{"formula": "the aqueous cleavage of the In-As bond of In(OH)2(H2O)-AsH2 (a cluster model of InAs) by OH⁻", "case": "3 further explicit waters, etchant at 1 mol/L, hydrolysis", "xc": "ωB97M-V/SMD//B3LYP-D4", "remark": "this method missed its lab check; includes the metal's uptake of water; the metal may hold too few waters", "electronic energy of the first transition state relative to the separated reactants (In-As breaks) [kJ/mol]": -11.8}
{"formula": "reaction of aqueous HF2⁻ with Si(SiH3)3-Cl (a cluster model of Si after halogen etching) that breaks the Si-Cl bond", "case": "no further explicit waters, etchant at 1 mol/L, associative path", "xc": "ωB97M-V/SMD//B3LYP-D4", "remark": "this method missed its lab check; no saddle was found, so a constrained structure stands in for it; with so few waters the separated reactants lie too high, so the etchant seems too reactive", "electronic energy change from the isolated reactants to the first TS (silicon–fluorine bond formation and hydrogen transfer) [kJ/mol]": -23.6, "second-step (Si–Cl bond scission) transition-state electronic energy relative to the reactants at infinite separation [kJ/mol]": -70.5}
{"formula": "wet chemical oxidation of the In-P bond in InP (cluster model In(OH)2(H2O)-PH2) by aqueous Cl2", "case": "3 further explicit waters, etchant at 1 mol/L, multistep oxidation", "xc": "ωB97M-V/SMD//B3LYP-D4", "remark": "this method missed its lab check; no saddle was found, so a constrained structure stands in for it; includes the metal's uptake of water; the metal may hold too few waters", "electronic energy of the first transition state relative to the separated reactants (P-Cl forms and Cl-Cl breaks) [kJ/mol]": -68.5}
{"formula": "aqueous-phase scission of the silicon–oxygen bond in SiH2(GeH3)-OH (a molecular model for SiGe) by the F⁻ ion", "case": "3 further explicit waters, etchant at 1 mol/L, associative path", "xc": "ωB97M-V/SMD//B3LYP-D4", "remark": "this method missed its lab check; no saddle was found, so a constrained structure stands in for it", "electronic energy of the first transition state (Si-F bond formation) relative to the separated reactants [kJ/mol]": -16.8, "E_elec(TS2, Si–O breaking and H transfer) − E_elec(separated reactants) [kJ/mol]": 28.7}
{"formula": "aqueous-phase silicon–nitrogen bond hydrolysis assisted by H3PO4 in silicon nitride modeled as the SiF3-NHSiF3 cluster", "case": "3 further explicit waters, etchant at 1 mol/L, associative path", "xc": "ωB97M-V/SMD//B3LYP-D4", "remark": "this method missed its lab check; no saddle was found, so a constrained structure stands in for it", "electronic energy of the first transition state (Si-O bond formation) relative to the separated reactants [kJ/mol]": -31.9}
{"formula": "the aqueous cleavage of the Si-O bond of Si(OH)3-OC(O)CH3 (a cluster model of deposited SiO2) by water (helped by H3PO4)", "case": "3 further explicit waters, etchant at 1 mol/L, associative path", "xc": "ωB97M-V/SMD//B3LYP-D4", "remark": "this method missed its lab check; no saddle was found, so a constrained structure stands in for it", "electronic energy of the first transition state (Si-O bond formation) relative to the separated reactants [kJ/mol]": -35.9}
{"formula": "hafnium silicate model compound Si(OH)3-OHf(OH)3 undergoing Si–O cleavage by H3PO4 in aqueous medium", "case": "3 further explicit waters, etchant at 1 mol/L, associative path", "xc": "ωB97M-V/SMD//B3LYP-D4", "remark": "this method missed its lab check; includes the metal's uptake of water; the metal may hold too few waters; forms with a further bridge, which can be much lower, were left out", "electronic energy change from the isolated reactants to the first TS (silicon–oxygen bond formation and hydrogen transfer) [kJ/mol]": -104.7, "electronic energy of the first intermediate (adduct) relative to the separated reactants [kJ/mol]": -120.9, "electronic energy of the second transition state (hydrogen transfer) with respect to the isolated reactants [kJ/mol]": -98.9, "E_elec rel. to isolated reactants (2nd intermediate, adduct) [kJ/mol]": -111.6, "relative electronic energy of TS3 (H transfer, separated reactants set to zero) [kJ/mol]": -108.4}
{"formula": "the aqueous cleavage of the Si-Cl bond of Si(SiH3)3-Cl (a cluster model of silicon after a halogen's etch) by HF", "case": "6 further explicit waters, etchant at 1 mol/L, associative path", "xc": "ωB97M-V/SMD//B3LYP-D4", "remark": "this method missed its lab check; no saddle was found, so a constrained structure stands in for it", "electronic energy of the first transition state (Si-F bond formation) relative to the separated reactants [kJ/mol]": -22.8, "second-step (Si–Cl bond scission) transition-state electronic energy relative to the reactants at infinite separation [kJ/mol]": -65.0}
{"formula": "aqueous cleavage of the Ti-N bond of Ti(OOH)(OH)2-NHTi(OH)3 (a cluster model of titanium nitride in peroxide) by F⁻", "case": "3 further explicit waters, etchant at 1 mol/L, a path on which the metal first binds the new group", "xc": "ωB97M-V/SMD//B3LYP-D4", "remark": "this method missed its lab check; includes the metal's uptake of water; the metal may hold too few waters; forms with a further bridge, which can be much lower, were left out", "electronic energy of the first transition state (Ti-F bond formation) relative to the separated reactants [kJ/mol]": -82.2, "ΔEel of the intermediate vs. separated reactants (scissile bond intact, new non-aqua ligand on the metal) [kJ/mol]": -133.3, "second-step (Ti–N bond scission) transition-state electronic energy relative to the reactants at infinite separation [kJ/mol]": -96.9, "E_elec(PC) rel. to isolated reactants [kJ/mol]": -204.3}
{"formula": "the aqueous cleavage of the Si-C bond of SiF3-CF3 (a cluster model of a low-k film, as made or after a plasma) by F⁻", "case": "3 further explicit waters, etchant at 1 mol/L, associative path", "xc": "ωB97M-V/SMD//B3LYP-D4", "remark": "this method missed its lab check; no saddle was found, so a constrained structure stands in for it", "electronic energy of the first transition state (Si-F bond formation) relative to the separated reactants [kJ/mol]": -24.2}
{"formula": "aqueous cleavage of the Si-Si bond of Si(OH)-Si across the dimer of a nine-atom cage cut from Si(100) and capped with H (a cluster model of silicon) by F⁻", "case": "3 further explicit waters, etchant at 1 mol/L, associative path", "xc": "ωB97M-V/SMD//B3LYP-D4", "remark": "this method missed its lab check", "electronic energy of the first transition state (Si-F bond formation) relative to the separated reactants [kJ/mol]": -38.4}
{"formula": "Sn-O bond breaking by H3PO4(aq) in SnO2 modeled as a SnF3-OSn(OH)3 cluster", "case": "3 further explicit waters, etchant at 1 mol/L, a path on which the metal first binds the new group", "xc": "ωB97M-V/SMD//B3LYP-D4", "remark": "this method missed its lab check; no saddle was found, so a constrained structure stands in for it; includes the metal's uptake of water; the metal may hold too few waters; forms with a further bridge, which can be much lower, were left out", "electronic energy of the first transition state (Sn-O bond formation) relative to the separated reactants [kJ/mol]": -209.0, "second-step (Sn–O bond scission) transition-state electronic energy relative to the reactants at infinite separation [kJ/mol]": -214.4}
{"formula": "oxidation of In(OH)2(H2O)-AsH2 (cluster representation of InAs) at its In–As bond by the aqueous H2O2/H3O⁺ system", "case": "3 further explicit waters, etchant at 1 mol/L, its parts already together, multistep oxidation", "xc": "ωB97M-V/SMD//B3LYP-D4", "remark": "this method missed its lab check; probably too high, as this functional overestimates saddles with a long O-O bond; includes the metal's uptake of water; the metal may hold too few waters", "electronic energy of the first transition state relative to the separated reactants (As-O forms and O-O breaks) [kJ/mol]": 5.3}